compound & case & theory & remark & result \\
\hline
4H-SiC & O_C-Si_C complex, 4H polytype, charge +1, spin 1/2, on the hexagonal site of C and the quasi-cubic site of C, about Cs symmetry, nucleus: C with 4 Si at 1.88 to 1.89 Å, 4.64 Å from the atom with the most spin & DD-PBE0 on HSE06 geometries & this charge is never the stable one & ¹³C Fermi contact term a 16.2 MHz; ¹³C anisotropic hyperfine parameter b (A∥ = a + 2b) 1.42 MHz; ∫(ρ↑ − ρ↓) dV over the atom's Voronoi cell 0.016 electrons \\
Si(001)/Si4O5N2 interface & Si dangling bond (backed by three Si, a centre of the Pb family) with B in place of the Si near the interface, d_int = 0.9 Å (in Si, from interface #1) & r²SCAN & one site in one model; shallow levels aren't counted & energetically favored charge state with EF at the VBM of silicon 0.00 e; stable defect charge at the n-type limit of the Si gap (EF = E_CBM) -1 e \\